Calculated properties

LDA (VWN) gives CrIr3 (space group Pm-3m, No. 221) (ε_biax = +0.75% in the (110) plane) a net magnetization of 0.29 μB/atom.
MVS predicts that Ti2MoCr (space group Fm-3m, No. 225) (remark: not the ground state) has a net magnetization of 0.83 μB/atom.
HISS gives stannite Ag2CoSnS4 (ε_biax = -1.6% in the (100) plane) a net magnetization of 0.00 μB/atom.
AM05 predicts that MgMn2Au2Sn (space group Imm2, No. 44) (remark: not the ground state) has a net magnetization of 1.34 μB/atom.
rVV10 predicts that Pt3VSe2Te6 (space group P3m1, No. 156) has a net magnetization of 0.12 μB/atom.
DFT (PBEsol) predicts that RbFeSe2 (space group C2/c) (+1.6% biaxial strain in the (010) plane, other dimensions held) has a net magnetization of 0.00 μB/atom.
optPBE-vdW gives FePd3 (space group R-3m, No. 166) a net magnetization of 1.04 μB/atom. Experiment gives FePd3 (Cu3Au type, Pm-3m) a saturation moment per atom of 1 μB (approximate value).
DFT (LDA) predicts that VSi2I6 (space group C2/m) has a net magnetization of 0.33 μB/atom.
PBE0 predicts that Rb2NiBr5 (space group I4mm) (on the lattice of Cs2NiBr5) has a net magnetization of 0.12 μB/atom.
HSE06+D3(BJ) gives TiVS4 (space group P2/m, No. 10) (cell parameters taken from HfVS4) a net magnetization of 0.17 μB/atom.
DD-RSH-CAM predicts that NaRuF6 (space group P312, No. 149) has a net magnetization of 0.38 μB/atom.
r2SCAN+SOC gives hcp Ni (space group P63/mmc) (+1.5% shear strain between [1-100] and [11-20]) a net magnetization of 0.68 μB/atom. Experimentally, unstrained Ni (Fm-3m) has a saturation moment per atom of 0.606 μB (extrapolated to 0 K).
PBEsol+SOC predicts that MgMn2Hg2Te5 (space group Imm2, No. 44) (remark: not the ground state) has a net magnetization of 1.00 μB/atom.
r2SCAN+SOC predicts that α-iron trifluoride (remark: not the ground state) has a net magnetization of 1.25 μB/atom.
DFT (r2SCAN) gives Sr2CrNbO6 (space group C2/m, No. 12) (under 2 GPa pressure) (remark: not the ground state) a net magnetization of 0.30 μB/atom.
LDA+SOC gives Ni2PdIn (space group P4/mmm, No. 123) a net magnetization of 0.12 μB/atom.
DFT (LDA) predicts that Fe3GaSn2 (space group P6/mmm, No. 191) has a net magnetization of 0.00 μB/atom.
DFT (PBEsol) predicts that ordered Mn3In0.5Ga0.5C (space group Fm-3m, No. 225) (-1% strain applied along the [001] axis) has a net magnetization of 0.80 μB/atom.
rVV10+SOC gives CuC2N2S2 (space group P-1, No. 2) a net magnetization of 0.00 μB/atom.
optB88-vdW gives Co2AlGe (space group P4/mmm, No. 123) a net magnetization of 0.30 μB/atom.
mBEEF predicts that elpasolite cesium sodium iron chloride (sheared by +1.5% between the [001] and [110] axes) has a net magnetization of 0.50 μB/atom.
AM05 gives CrAu5 (space group Pmmm) a net magnetization of 0.00 μB/atom.
BLYP predicts that CoMn7 (space group Fm-3m) (remark: doubtful) has a net magnetization of 0.00 μB/atom.
PBEsol+SOC predicts that CrNi5 (space group Cmmm) has a net magnetization of 0.28 μB/atom.